DFT results

LuNbO4 (lutetium niobate) (P2/c) by r2SCAN+D3(BJ) -> volume 11.7 Å³ per atom